Relaxed structures from a DFT study of N on Si's site at the Si core of the Frank partial of vacancy type in SiC (P63mc)

They can include metastable forms and reference structures, such as a clean host or a free molecule. Learned potentials proposed many of the starting structures, and made any amorphous part.

The host after the guest has left (360 C and 360 Si atoms), relaxed in r2SCAN:
720
Lattice="15.9459 -19.0004 0.0069 16.0182 19.0004 0.1043 0 0 12.3107" pbc="T T T"
C 14.19 -6.485 0.042
Si 24.797 -8.047 0.072
C 19.468 -6.557 0.055
C 24.797 -6.176 0.077
Si 15.975 -5.929 0.052
Si 21.221 -5.884 0.06
Si 26.517 -5.261 0.082
C 16.022 -4.059 0.072
C 21.227 -4.024 0.065
C 10.705 -3.706 0.055
Si 17.785 -3.44 0.068
Si 12.544 -3.335 0.079
C 26.49 -3.315 0.089
C 17.864 -1.566 0.072
C 12.687 -1.509 0.146
Si 16.127 -0.936 0.097
C 16.128 0.93 0.103
C 8.99 2.864 0.11
C 24.794 3.093 0.122
C 14.296 3.41 0.124
C 19.502 3.418 0.075
Si 26.614 3.418 0.101
Si 10.735 3.745 0.133
Si 16.034 4.057 0.101
C 10.69 5.604 0.102
Si 7.12 5.744 0.062
C 16.012 5.931 0.092
Si 23.086 6.308 0.119
Si 12.459 6.375 0.099
Si 17.772 6.572 0.084
C 7.127 7.651 0.063
C 23.082 8.191 0.102
C 12.469 8.254 0.087
Si 10.66 8.68 0.083
Si 15.992 9.08 0.081
C 10.662 10.562 0.073
Si 10.977 -0.869 0.205
Si 14.391 1.551 0.15
C 11.043 0.919 0.261
Si 25.218 1.266 0.3
Si 9.223 1.024 0.381
Si 6.355 0.231 1.225
C 7.995 -3.318 1.408
Si 4.456 -2.304 1.431
C 4.493 -0.356 1.361
C 16.792 -16.747 1.501
C 18.623 -14.198 1.531
C 13.259 -14.001 1.533
Si 15.05 -13.467 1.536
C 9.726 -11.103 1.541
C 7.943 -8.387 1.517
Si 11.511 -8.144 1.549
C 6.162 -5.674 1.485
Si 7.967 -5.224 1.47
C 2.626 -2.899 1.466
Si 0.797 0.33 1.467
Si 27.312 0.67 1.463
C 6.352 2.285 1.48
Si 2.671 2.881 1.486
Si 20.41 -13.519 1.551
C 15.051 -11.555 1.554
C 20.402 -11.591 1.575
Si 18.608 -10.998 1.564
Si 13.29 -10.815 1.554
C 18.593 -9.101 1.577
C 13.265 -8.925 1.563
C 23.922 -8.754 1.607
Si 16.826 -8.457 1.574
Si 22.114 -8.315 1.593
C 16.835 -6.568 1.589
C 22.108 -6.449 1.601
C 11.515 -6.263 1.557
Si 18.6 -5.943 1.595
Si 13.334 -5.83 1.583
Si 23.857 -5.725 1.614
C 18.632 -4.069 1.606
C 13.392 -3.981 1.614
C 23.82 -3.901 1.629
Si 15.175 -3.417 1.615
Si 20.382 -3.419 1.606
Si 9.814 -3.01 1.597
Si 25.484 -2.966 1.626
C 29.107 -2.924 1.617
C 15.272 -1.553 1.64
C 20.471 -1.551 1.6
Si 18.718 -0.94 1.609
C 30.905 -0.296 1.605
C 18.705 0.928 1.589
Si 22.017 1.515 1.564
Si 16.962 1.562 1.631
Si 29.232 3.077 1.64
Si 8.04 3.307 1.624
C 16.898 3.439 1.637
C 22.075 3.362 1.612
Si 18.644 4.054 1.619
C 8.031 5.217 1.613
C 13.373 5.842 1.639
C 18.644 5.931 1.622
Si 25.751 5.997 1.65
Si 9.779 6.095 1.634
Si 15.127 6.538 1.63
Si 20.418 6.51 1.62
C 9.798 7.979 1.623
Si 7.982 8.369 1.605
C 15.123 8.424 1.622
C 20.418 8.391 1.62
Si 23.995 8.722 1.636
Si 13.329 8.943 1.623
Si 18.656 9.079 1.617
C 13.317 10.844 1.614
C 18.64 10.978 1.609
Si 11.508 11.3 1.612
Si 22.201 11.416 1.611
Si 16.856 11.636 1.61
C 11.49 13.219 1.612
C 16.838 13.559 1.601
Si 13.213 14.094 1.609
Si 18.636 14.176 1.591
Si 14.972 16.763 1.597
Si 23.981 -1.269 1.689
Si 13.546 -0.914 1.679
C 13.567 0.927 1.702
C 27.431 2.629 1.664
C 11.68 3.321 1.681
Si 23.89 3.704 1.685
Si 13.411 3.99 1.662
C 23.942 5.587 1.669
C 9.947 -1.178 1.776
Si 11.828 1.507 1.773
C 8.763 -0.069 2.031
Si 24.069 0.831 2.111
C 7.283 -0.562 2.606
Si 7.179 -2.51 2.902
Si 3.567 0.307 2.936
Si 15.883 -16.092 3.049
C 8.829 -5.95 3.027
Si 5.31 -4.946 3.017
C 5.344 -3.002 2.978
C 1.719 -0.322 2.988
C 3.59 2.238 3.014
Si 5.407 2.907 3.03
C 14.051 -16.676 3.062
C 15.92 -14.167 3.069
Si 17.718 -13.554 3.075
Si 12.37 -13.306 3.074
C 17.719 -11.637 3.099
C 12.375 -11.389 3.085
Si 15.945 -10.964 3.097
Si 21.264 -10.89 3.122
Si 10.633 -10.569 3.08
C 15.933 -9.071 3.11
C 21.248 -9.003 3.129
C 10.597 -8.677 3.082
Si 14.176 -8.363 3.105
Si 19.466 -8.444 3.122
Si 24.796 -8.048 3.148
Si 8.844 -7.849 3.054
C 19.465 -6.562 3.134
C 14.189 -6.486 3.121
Si 15.974 -5.93 3.131
Si 21.216 -5.891 3.141
Si 10.656 -5.57 3.095
C 10.705 -3.706 3.133
Si 17.783 -3.44 3.148
Si 28.125 -2.312 3.141
C 27.955 -0.222 3.124
Si 29.938 0.381 3.134
C 21.204 0.908 3.113
C 5.386 4.869 3.082
Si 7.12 5.744 3.14
C 7.127 7.65 3.141
C 10.661 10.561 3.149
Si 19.537 11.587 3.146
C 14.142 13.499 3.146
C 19.526 13.508 3.131
Si 15.925 14.192 3.139
C 15.899 16.122 3.132
Si 17.725 16.753 3.11
C 24.794 -6.178 3.153
Si 26.508 -5.265 3.156
C 16.021 -4.059 3.151
C 21.214 -4.038 3.152
Si 22.945 -3.388 3.202
Si 12.544 -3.335 3.157
C 26.469 -3.328 3.16
C 17.861 -1.566 3.154
C 12.688 -1.509 3.224
Si 16.124 -0.934 3.177
Si 21.295 -0.938 3.165
C 16.123 0.932 3.181
Si 14.388 1.551 3.227
Si 19.495 1.553 3.152
C 8.99 2.864 3.187
Si 26.519 3.296 3.218
C 14.294 3.411 3.201
C 19.486 3.426 3.162
Si 10.735 3.745 3.211
Si 21.24 4.012 3.151
Si 16.032 4.058 3.179
C 26.575 5.224 3.187
C 10.691 5.604 3.179
C 16.012 5.931 3.169
C 21.274 5.863 3.163
Si 23.08 6.317 3.188
Si 12.459 6.375 3.176
Si 17.772 6.573 3.162
C 23.08 8.196 3.173
C 12.469 8.253 3.164
C 17.769 8.465 3.157
Si 10.66 8.679 3.16
Si 21.323 8.954 3.16
Si 15.991 9.08 3.158
C 21.303 10.846 3.15
C 15.972 10.984 3.15
Si 14.172 11.556 3.151
C 23.031 -1.546 3.271
Si 10.977 -0.869 3.283
C 11.043 0.919 3.339
C 24.663 2.964 3.348
Si 9.223 1.024 3.458
C 24.21 1.468 3.832
Si 6.355 0.231 4.302
C 4.493 -0.357 4.436
Si 7.967 -5.224 4.547
C 7.995 -3.318 4.485
C 2.626 -2.9 4.542
Si 4.455 -2.305 4.508
Si 0.78 0.328 4.535
Si 22.19 1.573 4.513
C 16.785 -16.751 4.578
C 18.62 -14.201 4.609
C 13.227 -14.038 4.611
Si 15.029 -13.487 4.61
Si 20.409 -13.521 4.629
C 15.039 -11.569 4.628
C 9.731 -11.097 4.619
Si 18.607 -10.999 4.643
Si 13.282 -10.824 4.626
C 13.262 -8.931 4.636
C 7.942 -8.388 4.594
Si 11.51 -8.146 4.625
C 11.514 -6.264 4.634
C 6.162 -5.674 4.563
C 6.352 2.284 4.558
Si 2.668 2.877 4.564
C 20.401 -11.592 4.653
C 18.594 -9.101 4.657
C 23.923 -8.754 4.685
Si 16.826 -8.457 4.653
Si 22.116 -8.315 4.673
C 16.835 -6.569 4.668
C 22.113 -6.448 4.68
Si 18.599 -5.943 4.674
Si 13.333 -5.83 4.66
Si 23.867 -5.731 4.7
C 18.628 -4.071 4.688
C 13.391 -3.981 4.692
C 23.847 -3.917 4.718
Si 15.174 -3.417 4.693
Si 20.374 -3.418 4.691
Si 9.814 -3.01 4.675
Si 25.475 -2.958 4.701
C 29.088 -2.915 4.682
C 15.271 -1.552 4.72
C 20.446 -1.557 4.699
Si 24.165 -1.086 4.744
Si 18.701 -0.94 4.701
C 30.863 -0.3 4.667
Si 27.075 0.579 4.714
C 18.66 0.926 4.687
Si 16.938 1.564 4.722
C 27.354 2.526 4.738
Si 29.181 3.027 4.71
Si 8.04 3.306 4.702
C 16.891 3.442 4.719
C 22.082 3.396 4.688
Si 13.411 3.99 4.74
Si 18.637 4.062 4.702
C 8.032 5.216 4.69
C 13.374 5.841 4.717
C 18.641 5.936 4.703
Si 25.749 6.005 4.729
Si 9.779 6.095 4.712
Si 15.127 6.538 4.708
Si 20.415 6.516 4.705
C 9.798 7.978 4.7
Si 7.982 8.369 4.683
C 15.124 8.424 4.699
C 20.418 8.396 4.701
Si 23.993 8.722 4.713
Si 13.329 8.942 4.701
Si 18.655 9.08 4.696
C 13.317 10.843 4.691
C 18.639 10.979 4.687
Si 11.507 11.299 4.688
Si 22.2 11.416 4.688
Si 16.856 11.636 4.687
C 11.487 13.217 4.685
C 16.838 13.558 4.677
Si 13.206 14.097 4.681
Si 18.636 14.175 4.667
Si 14.955 16.761 4.666
Si 13.545 -0.914 4.758
C 13.567 0.928 4.782
C 11.68 3.322 4.76
Si 23.872 3.822 4.792
C 23.929 5.66 4.751
C 9.947 -1.178 4.853
C 25.042 0.595 4.867
Si 11.828 1.507 4.851
C 8.763 -0.069 5.109
C 7.283 -0.562 5.683
Si 7.179 -2.511 5.98
Si 3.565 0.306 6.009
C 14.037 -16.689 6.134
Si 15.873 -16.097 6.123
C 15.912 -14.172 6.145
Si 8.844 -7.849 6.132
C 8.828 -5.949 6.105
Si 5.31 -4.946 6.095
C 5.344 -3.002 6.055
C 1.714 -0.324 6.056
C 21.307 0.925 6.085
C 3.59 2.237 6.09
Si 5.407 2.906 6.107
Si 17.713 -13.557 6.151
Si 12.381 -13.296 6.156
C 17.716 -11.639 6.175
C 12.383 -11.383 6.165
Si 15.941 -10.969 6.171
Si 21.264 -10.89 6.199
Si 10.637 -10.566 6.159
C 15.932 -9.074 6.186
C 21.249 -9.003 6.206
C 10.598 -8.675 6.16
Si 14.174 -8.366 6.18
Si 19.47 -8.439 6.199
Si 24.798 -8.052 6.229
C 19.475 -6.551 6.21
C 14.189 -6.488 6.197
C 24.799 -6.186 6.236
Si 15.974 -5.93 6.208
Si 21.23 -5.874 6.218
Si 10.656 -5.57 6.172
Si 26.512 -5.269 6.232
C 16.019 -4.06 6.229
C 21.245 -4.009 6.225
C 10.704 -3.706 6.21
Si 17.781 -3.441 6.228
Si 12.543 -3.334 6.235
Si 22.985 -3.329 6.25
C 26.477 -3.338 6.233
Si 28.135 -2.325 6.229
C 17.853 -1.568 6.24
Si 21.353 -0.916 6.206
C 27.993 -0.263 6.234
Si 29.934 0.362 6.217
Si 19.548 1.554 6.183
C 19.492 3.425 6.234
Si 21.243 4.004 6.233
C 5.386 4.869 6.159
Si 7.12 5.743 6.218
C 16.011 5.932 6.249
C 21.274 5.861 6.246
Si 17.771 6.574 6.243
C 7.127 7.649 6.219
C 12.47 8.252 6.242
C 17.769 8.466 6.236
Si 10.662 8.678 6.238
Si 21.32 8.96 6.242
Si 15.991 9.081 6.237
C 10.664 10.559 6.227
C 21.302 10.85 6.229
C 15.972 10.985 6.227
Si 14.171 11.556 6.227
Si 19.536 11.589 6.224
C 14.141 13.5 6.219
C 19.526 13.509 6.208
Si 15.923 14.192 6.213
C 15.895 16.121 6.201
Si 17.723 16.752 6.183
C 12.686 -1.509 6.302
C 23.143 -1.436 6.286
Si 16.119 -0.935 6.26
C 16.113 0.93 6.268
Si 14.382 1.551 6.311
C 8.99 2.864 6.265
C 24.69 3.105 6.336
Si 26.537 3.329 6.278
C 14.293 3.411 6.281
Si 10.735 3.745 6.289
Si 16.031 4.059 6.26
C 26.6 5.25 6.266
C 10.691 5.604 6.257
Si 23.073 6.339 6.278
Si 12.46 6.374 6.254
C 23.076 8.211 6.257
Si 10.976 -0.869 6.361
C 11.043 0.919 6.418
Si 9.223 1.024 6.536
Si 24.47 1.29 6.599
Si 6.356 0.231 7.378
C 4.493 -0.357 7.511
C 6.161 -5.672 7.641
Si 7.966 -5.224 7.625
C 7.995 -3.318 7.563
C 2.625 -2.9 7.616
Si 4.455 -2.305 7.584
Si 0.791 0.326 7.609
Si 22.177 1.518 7.605
C 6.352 2.284 7.635
Si 2.668 2.878 7.639
C 16.787 -16.751 7.651
C 18.62 -14.201 7.684
C 13.236 -14.035 7.69
Si 15.034 -13.486 7.689
Si 20.409 -13.52 7.705
C 15.042 -11.568 7.707
C 20.401 -11.592 7.729
C 9.732 -11.094 7.697
Si 18.607 -10.998 7.718
Si 13.286 -10.819 7.705
C 18.595 -9.098 7.732
C 13.263 -8.928 7.714
Si 16.827 -8.457 7.728
C 7.943 -8.384 7.674
Si 22.116 -8.313 7.749
Si 11.511 -8.144 7.702
C 16.838 -6.567 7.744
C 11.514 -6.262 7.712
Si 18.605 -5.939 7.75
Si 13.333 -5.83 7.737
C 30.893 -0.304 7.739
C 18.706 0.928 7.738
Si 18.635 14.176 7.744
Si 14.968 16.758 7.742
C 23.922 -8.756 7.762
C 22.113 -6.445 7.757
Si 23.862 -5.723 7.77
C 18.639 -4.065 7.762
C 13.39 -3.981 7.77
C 23.839 -3.904 7.783
Si 15.173 -3.417 7.771
Si 20.39 -3.406 7.759
Si 9.813 -3.01 7.752
Si 25.489 -2.983 7.779
C 29.104 -2.93 7.76
C 15.266 -1.553 7.8
C 20.486 -1.542 7.751
Si 24.222 -1.112 7.843
Si 13.542 -0.914 7.837
Si 18.726 -0.938 7.765
Si 27.194 0.528 7.837
Si 16.964 1.563 7.787
C 27.373 2.521 7.804
Si 29.193 3.029 7.787
Si 8.04 3.306 7.779
C 11.68 3.322 7.838
C 16.899 3.44 7.795
C 22.093 3.366 7.761
Si 13.41 3.99 7.819
Si 18.645 4.056 7.78
C 8.032 5.216 7.768
C 23.935 5.652 7.826
C 13.373 5.841 7.796
C 18.643 5.933 7.781
Si 25.757 6.008 7.807
Si 9.779 6.095 7.79
Si 15.127 6.538 7.787
Si 20.417 6.512 7.785
C 9.799 7.979 7.778
Si 7.982 8.368 7.76
C 15.124 8.424 7.778
C 20.417 8.394 7.78
Si 23.994 8.727 7.794
Si 13.33 8.942 7.778
Si 18.655 9.08 7.775
C 13.318 10.843 7.768
C 18.64 10.979 7.765
Si 11.509 11.298 7.766
Si 22.2 11.418 7.767
Si 16.856 11.636 7.764
C 11.492 13.215 7.763
C 16.837 13.559 7.753
Si 13.213 14.091 7.759
C 9.947 -1.178 7.931
C 13.564 0.927 7.864
Si 11.826 1.507 7.931
Si 23.88 3.806 7.851
C 25.281 0.438 8.021
C 8.762 -0.069 8.187
C 7.282 -0.562 8.761
C 5.343 -3.001 9.133
Si 7.178 -2.51 9.057
C 1.728 -0.322 9.131
Si 3.57 0.307 9.085
C 14.059 -16.687 9.21
Si 15.886 -16.093 9.2
C 15.921 -14.168 9.222
Si 17.718 -13.554 9.228
Si 12.389 -13.29 9.233
C 12.387 -11.377 9.243
Si 15.945 -10.966 9.248
Si 10.639 -10.562 9.235
C 10.599 -8.672 9.237
Si 8.844 -7.847 9.211
C 8.828 -5.949 9.183
Si 5.31 -4.945 9.173
C 21.286 0.915 9.184
C 3.592 2.238 9.166
Si 5.408 2.908 9.184
C 5.386 4.87 9.236
C 17.719 -11.636 9.252
Si 21.264 -10.889 9.276
C 15.933 -9.071 9.262
C 21.249 -9.003 9.282
Si 14.176 -8.361 9.256
Si 19.47 -8.438 9.275
Si 24.799 -8.05 9.302
C 19.475 -6.55 9.288
C 14.191 -6.484 9.273
C 24.801 -6.184 9.305
Si 15.976 -5.928 9.284
Si 21.23 -5.872 9.294
Si 10.656 -5.57 9.25
Si 26.518 -5.268 9.311
C 16.023 -4.058 9.304
C 21.245 -4.005 9.3
C 10.704 -3.706 9.288
Si 17.786 -3.438 9.3
Si 12.543 -3.335 9.312
Si 22.987 -3.33 9.322
C 26.493 -3.335 9.316
Si 28.169 -2.336 9.308
C 17.864 -1.565 9.305
Si 16.127 -0.935 9.331
Si 21.357 -0.918 9.285
C 28.122 -0.274 9.313
Si 29.995 0.358 9.296
C 16.132 0.931 9.338
Si 19.551 1.55 9.267
C 8.989 2.864 9.343
Si 26.561 3.327 9.345
C 19.502 3.421 9.314
Si 21.262 3.987 9.31
Si 16.034 4.057 9.336
C 26.609 5.252 9.342
C 10.69 5.604 9.335
Si 7.12 5.744 9.295
C 21.282 5.85 9.323
C 16.012 5.931 9.326
Si 12.459 6.375 9.332
Si 17.772 6.572 9.32
C 7.127 7.65 9.296
C 23.078 8.206 9.334
C 12.47 8.253 9.32
C 17.769 8.465 9.314
Si 10.661 8.679 9.316
Si 21.322 8.958 9.319
Si 15.992 9.08 9.315
C 10.664 10.56 9.306
C 21.302 10.849 9.307
C 15.973 10.984 9.306
Si 14.173 11.554 9.305
Si 19.536 11.589 9.302
C 14.145 13.496 9.298
C 19.525 13.509 9.286
Si 15.927 14.191 9.292
C 15.904 16.12 9.279
Si 17.729 16.753 9.26
C 12.685 -1.51 9.381
C 23.154 -1.432 9.357
Si 10.976 -0.869 9.44
Si 14.393 1.551 9.385
C 24.72 3.079 9.383
C 14.296 3.41 9.358
Si 10.734 3.745 9.367
Si 23.08 6.331 9.355
C 11.041 0.919 9.496
Si 9.221 1.024 9.615
Si 24.506 1.253 9.62
Si 6.355 0.231 10.457
C 7.994 -3.318 10.641
C 4.493 -0.355 10.591
C 16.797 -16.747 10.73
C 6.161 -5.673 10.719
Si 7.966 -5.223 10.703
C 2.626 -2.899 10.697
Si 4.455 -2.303 10.663
Si 0.813 0.329 10.687
Si 22.215 1.502 10.674
C 6.351 2.285 10.713
Si 2.673 2.881 10.717
C 18.624 -14.198 10.762
C 13.248 -14.024 10.767
Si 15.044 -13.479 10.766
Si 20.411 -13.519 10.783
C 15.048 -11.562 10.785
C 20.402 -11.59 10.807
C 9.734 -11.088 10.771
Si 18.609 -10.997 10.796
Si 13.293 -10.81 10.78
C 18.595 -9.099 10.809
C 13.266 -8.921 10.79
C 23.923 -8.752 10.84
Si 16.826 -8.455 10.805
C 7.943 -8.386 10.752
Si 22.114 -8.315 10.825
Si 11.512 -8.143 10.781
C 16.837 -6.567 10.821
C 22.11 -6.449 10.833
C 11.515 -6.262 10.79
Si 18.602 -5.94 10.826
Si 13.334 -5.83 10.815
Si 23.863 -5.735 10.841
C 18.635 -4.067 10.837
C 13.392 -3.981 10.847
C 23.842 -3.924 10.849
Si 15.176 -3.417 10.847
Si 20.383 -3.411 10.834
Si 9.813 -3.01 10.83
C 29.12 -2.935 10.841
C 20.473 -1.547 10.822
Si 18.722 -0.941 10.838
C 30.942 -0.298 10.817
C 18.709 0.925 10.823
C 22.125 3.35 10.841
C 8.031 5.217 10.845
Si 7.982 8.37 10.838
C 13.318 10.844 10.847
C 18.64 10.978 10.843
Si 11.508 11.3 10.846
Si 22.201 11.417 10.845
Si 16.856 11.636 10.843
C 11.492 13.22 10.846
C 16.838 13.559 10.833
Si 13.218 14.089 10.839
Si 18.636 14.176 10.823
Si 14.985 16.76 10.823
Si 25.486 -2.991 10.856
C 15.272 -1.553 10.873
Si 24.223 -1.125 10.924
Si 13.546 -0.915 10.913
Si 27.291 0.502 10.865
C 13.569 0.927 10.937
Si 16.967 1.562 10.868
C 27.403 2.532 10.876
Si 29.218 3.038 10.861
Si 8.04 3.307 10.857
C 11.681 3.321 10.915
C 16.9 3.439 10.872
Si 23.922 3.784 10.914
Si 13.412 3.99 10.895
Si 18.646 4.054 10.853
C 23.948 5.639 10.898
C 13.373 5.841 10.873
C 18.645 5.931 10.857
Si 25.765 6.019 10.879
Si 9.779 6.096 10.868
Si 15.127 6.537 10.864
Si 20.42 6.508 10.858
C 9.798 7.979 10.856
C 15.123 8.424 10.855
C 20.419 8.391 10.856
Si 23.995 8.723 10.872
Si 13.329 8.943 10.856
Si 18.656 9.078 10.852
C 9.946 -1.178 11.009
C 25.388 0.363 11.002
Si 11.829 1.507 11.006
C 8.762 -0.069 11.265
C 7.282 -0.562 11.839
Si 7.178 -2.51 12.136
C 5.343 -3.001 12.211
C 1.726 -0.32 12.22
Si 3.57 0.308 12.169
C 3.592 2.24 12.246
C 14.068 -16.675 12.293
Si 15.892 -16.086 12.278
C 15.926 -14.161 12.301
Si 17.722 -13.551 12.306
Si 12.412 -13.262 12.309
C 17.721 -11.634 12.33
C 12.397 -11.359 12.318
Si 15.947 -10.962 12.327
Si 10.639 -10.566 12.315
C 15.934 -9.069 12.34
C 10.599 -8.675 12.316
Si 14.176 -8.362 12.337
Si 8.845 -7.848 12.288
C 8.829 -5.949 12.26
Si 10.657 -5.57 12.328
Si 5.31 -4.946 12.25
C 28.212 -0.269 12.35
C 21.335 0.909 12.272
Si 19.564 1.549 12.343
Si 5.408 2.908 12.263
C 5.387 4.87 12.314
Si 17.729 16.755 12.343
Si 21.264 -10.89 12.354
C 21.248 -9.003 12.36
Si 19.467 -8.442 12.353
Si 22.963 -3.373 12.375
Si 28.188 -2.323 12.382
C 23.088 -1.506 12.38
Si 21.339 -0.934 12.357
Si 30.031 0.362 12.363
Si 21.259 3.986 12.375
C 26.636 5.306 12.415
C 21.283 5.847 12.394
C 17.769 8.464 12.391
Si 21.325 8.953 12.395
C 21.304 10.845 12.384
C 15.973 10.984 12.384
Si 14.173 11.555 12.385
Si 19.537 11.587 12.379
C 14.145 13.498 12.381
C 19.526 13.508 12.364
Si 15.927 14.192 12.373
C 15.904 16.122 12.365
